DFT results

Al₆Ga₅La₃ (space group Pmmn, no. 59) | DFT (r2SCAN) | average Bader charge of La: 1.35 e | average Bader charge of Ga: -1.64 e | average Bader charge of Al: 0.69 e
InMg₃Sc (space group R3m, no. 160) | DFT (r2SCAN) | magnitude of the In quadrupole coupling constant: 188 MHz | highest zero-field quadrupole resonance frequency of the In nuclei: 31.3 MHz
GdRb₃F₆ (space group C2, no. 5) | DFT (r2SCAN) | m*h,∥c: 23 m0 | hole mass along the b-axis: 24 m0
CuTcI6 (space group C2/m) | r2SCAN+rVV10 | average volume per atom: 33.8 Å³/atom
Mo₄WV₄ (space group I4/mmm, no. 139) | DFT (r2SCAN) | zz component of the Mo electric-field-gradient tensor in its principal axis system: 0.80 ×10²¹ V/m² | EFG asymmetry parameter η at the Mo site: 0.18 | magnitude of the Mo quadrupole coupling constant: 0.425 MHz | highest zero-field quadrupole resonance frequency of the Mo nuclei: 0.127 MHz
BiCuBa (space group P-6m2, no. 187) | r2SCAN+rVV10 | plasmonic FOM (−Re ε/Im ε) at 633 nm: 0.01 | solar-weighted absorptance of an optically thick sample: 57 % | light transmittance τv of a 10 nm layer: 35 % | width of the hyperbolic region: 0.00 eV | mean interband ε″ (800–2500 nm): 4.9
Sr2Ga3Si (space group Fmmm) | DFT (r2SCAN) | bulk modulus: 54 GPa
VCuTlCl₅ (space group C2/c, no. 15) | r2SCAN+U+rVV10 shifted to the HSE06 gap | b-axis refractive index at 589 nm: 2.36 | refractive index n for 589 nm light polarised almost normal to the a–b plane: 2.01 | index of refraction at 4° to the a-axis for a wavelength of 589 nm: 2.48
ZnSbF7 (space group Imma), 121Sb Mössbauer spectrum | DFT (r2SCAN) | isomeric shift of Sb referred to InSb: 9.81 mm/s | nuclear quadrupole coupling constant of antimony: 5.68 mm/s | zz component of the Sb electric-field-gradient tensor in its principal axis system: -13.0 ×10²¹ V/m² | EFG asymmetry parameter η at the Sb site: 0.20
Al₃PdLa (space group Pnma, no. 62) | DFT (r2SCAN) | mean interband ε″ (800–2500 nm): 33
jacobsite (manganese ferrite) | r2SCAN+U | conduction-band density-of-states effective mass: 1.6 m0 | CB effective density of states at 300 K: 5.1e+19 cm⁻³ | gap to the next-higher conduction band in the same spin channel: 0.00 eV | ΔE from CBM to opposite-spin CBM: 2.33 eV | effective mass (holes): 1.1 m0 | valence-band density-of-states effective mass: 1.6 m0
MgRhPtIn (space group F-43m) | DFT (r2SCAN) | 450 nm reflectance: 47 % | 550 nm reflectance: 46 % | 633 nm reflectance: 54 % | 650 nm reflectance: 55 %
C28H16Cu2F8N2O10 (space group P-1) | r2SCAN+rVV10 | N 2p orbital occupancy per atom: 3.6 | occupied N 2p band center relative to the valence band maximum: -5.03 eV | H 1s orbital occupancy per atom: 0.6 | occupied H 1s band center relative to the valence band maximum: -6.06 eV | Cu 3d orbital occupancy per atom: 9.3 | occupied Cu 3d band center relative to the valence band maximum: -1.94 eV
Pu₂LaTl₃Te₆ (space group C2/m, no. 12) | r2SCAN+rVV10 shifted to the HSE06 gap | refractive index n for 589 nm light polarised almost normal to the a–b plane: 3.14 | b-axis refractive index at 589 nm: 3.34 | index of refraction at 6° to the a-axis for a wavelength of 589 nm: 3.36
C₁₈H₁₆Cl₂N₄O₂S₂ (space group P-1, no. 2) | r2SCAN+rVV10 | magnitude of the S quadrupole coupling constant: 34.4 MHz | highest zero-field quadrupole resonance frequency of the S nuclei: 18.7 MHz | zz component of the Cl electric-field-gradient tensor in its principal axis system: 34.8 ×10²¹ V/m² | EFG asymmetry parameter η at the Cl site: 0.14 | magnitude of the Cl quadrupole coupling constant: 68.7 MHz | highest zero-field quadrupole resonance frequency of the Cl nuclei: 34.5 MHz
BaNpO3 (space group Pm-3m) | r2SCAN+U | formation enthalpy: -3.40 eV/atom
InCuNiZr (space group F-43m, no. 216) | DFT (r2SCAN) | λ at the reflectance dip: 520 nm | minimum reflectance of the dip: 39 %
ScAsS3 (space group Pnma) | hybrid DFT (HSE06) | computed energy gap: 1.59 eV
Dy12Re5C15 (space group P-62m) | DFT (r2SCAN) | intraband plasma frequency: 1.43 eV | rms electron group velocity at EF: 2.02 ×10⁵ m/s | resistivity–mean free path product (ρλ): 53.3 ×10⁻¹⁶ Ω m² | minimum plasma frequency: 1.36 eV | maximum Drude plasma frequency: 1.47 eV | product of resistivity and electron mean free path along the most favourable axis: 51.3 ×10⁻¹⁶ Ω m²
Zn₂Ag₄MgCa (space group R-3m, no. 166) | DFT (r2SCAN) | Ag 4d orbital occupancy per atom: 9.9 | band center ε_4d − EF of occupied Ag states: -5.28 eV | Zn 3d orbital occupancy per atom: 10 | band center ε_3d − EF of occupied Zn states: -7.52 eV
VSn₂F₆ (space group C2/c, no. 15) | r2SCAN+U | average QTAIM atomic volume of Sn: 20.9 Å3 | average QTAIM atomic volume of V: 10.9 Å3 | average QTAIM atomic volume of F: 14.4 Å3
Bi₂YO₄F (space group P4/mmm, no. 123) | DFT (r2SCAN) | average volume per atom: 15.4 Å³/atom
Ni₄Nb₉Ge (space group I4/mcm, no. 140) | DFT (r2SCAN) | average Bader charge of Nb: 0.54 e | average Bader charge of Ni: -0.94 e | average Bader charge of Ge: -1.08 e
NiCoP2O7 (space group C2) | r2SCAN+U | average QTAIM atomic volume of Ni: 9.4 Å3 | average QTAIM atomic volume of Co: 10.0 Å3 | average QTAIM atomic volume of P: 2.6 Å3 | average QTAIM atomic volume of O: 13.3 Å3
Ta3Mn2Fe (space group P4/mmm) | DFT (r2SCAN) | intraband plasma frequency: 3.90 eV | rms electron group velocity at EF: 3.72 ×10⁵ m/s | resistivity–mean free path product (ρλ): 14.6 ×10⁻¹⁶ Ω m² | minimum plasma frequency: 3.85 eV | maximum Drude plasma frequency: 3.93 eV | product of resistivity and electron mean free path along the most favourable axis: 13.9 ×10⁻¹⁶ Ω m²
PdFe₂Zr₆ (space group Immm, no. 71) | DFT (r2SCAN) | Js: 0.044 T | degree of spin polarisation at the Fermi energy: -9 %
RuScLa (space group P4/nmm, no. 129) | DFT (r2SCAN) | volume-specific absorption cross-section σ_abs/V of a small sphere in H₂O (400–700 nm): 12 μm²/μm³ | volume-specific absorption cross-section σ_abs/V of a small sphere in H₂O (700–1350 nm): 5.1 μm²/μm³
MnGd₃B₇ (space group Cmcm, no. 63) | DFT (r2SCAN) | average volume per atom: 11.8 Å³/atom
Ag₃Ce₂NaS₆ (space group C2/m, no. 12) | DFT (r2SCAN) | zz component of the Na electric-field-gradient tensor in its principal axis system: 0.27 ×10²¹ V/m² | EFG asymmetry parameter η at the Na site: 0.66 | magnitude of the Na quadrupole coupling constant: 0.670 MHz | highest zero-field quadrupole resonance frequency of the Na nuclei: 0.358 MHz
ZnAuPtZr (space group F-43m, no. 216) | DFT (r2SCAN) | 450 nm reflectance: 35 % | 550 nm reflectance: 46 % | 633 nm reflectance: 43 % | 650 nm reflectance: 48 %
Bi2OS2 (space group C2/m) | r2SCAN+rVV10 shifted to the HSE06 gap | long-wavelength refractive index: 2.95 | high-frequency dielectric constant ε∞: 8.71 | optical constant n at 589 nm: 3.37 | birefringence Δn at long wavelengths: 0.172 | birefringence Δn at 589 nm: 0.270 | lowest photon energy with direct absorption coefficient α_dir ≥ 1 μm⁻¹: 2.17 eV
Y₂LaSrSe₄ (space group P2/m, no. 10) | r2SCAN+rVV10 | ε″ (interband, 0.5 eV): 36 | ε″ (interband, 0.75 eV): 10 | ε″ (interband, 1 eV): 3.7 | ε″ (interband, 1.25 eV): 2.1 | ε″ (interband, 1.5 eV): 1.9 | ε″ (interband, 2 eV): 2.2